## monoclinic ZrO2 in P21/c, Os on Zr's site, charge -1, spin 1/2, about C1 symmetry, nucleus: Zr with 7 O at 2.06 to 2.26 Å, 3.19 Å from the atom with the most spin
DD-PBE0 on HSE06 geometries results
remark: hardly checked against measurements for such a metal; the isotropic part is numerically unsure by about 3 MHz; the isotropic part lacks core polarization
⁹¹Zr isotropic hyperfine coupling constant: -12.9 MHz

## ordered Hf0.5Zr0.5O2 in Pc, no. 7, complex formed by hydrogen in an interstitial position and a lanthanum substitutional on hafnium, polar orthorhombic phase, Hf and Zr in alternate (001) planes, charge -1, spin 1/2, about C1 symmetry, nucleus: Zr with 7 O at 2.03 to 2.30 Å, 3.53 Å from the atom with the most spin
DD-PBE0 on HSE06 geometries results
remark: hardly checked against measurements for such a metal; this charge is never the stable one; much of the isotropic part may be the PAW potential's error; the isotropic part is numerically unsure by about 3 MHz; the orbital term is left out, and may be large; the isotropic part lacks core polarization
⁹¹Zr isotropic hyperfine coupling constant: -11.3 MHz